With PBE+D3(BJ), we obtain for ordered Cd0.5Hg0.5Te in R3m, #160 a cell volume per atom of 34.9 Å3/atom.

Calculations on ordered Si0.5Ge0.5 in C2/c, #15 (under 1.5 GPa pressure) with DFT-PBE yield a cell volume per atom of 21.7 Å3/atom.

Calculations on CaCdAsBr in Pmm2 with PET-OMAD-S (machine-learned potential) yield a cell volume per atom of 33.7 Å3/atom.

Calculations on SnPb3Se2Te2 in Pmmm, #47 with PET-MAD-S 1.6 (machine-learned potential) yield a cell volume per atom of 32.0 Å3/atom.